crystal; space group; system; method; remark; total energy minus that of the Cm configuration in which 56% of pairs are unlike [meV atom⁻¹]
MgZnO2; Cm; Cm order with 44% unlike pairs; LDA; doubtful: it includes the strain energy of another functional's geometry; 1.660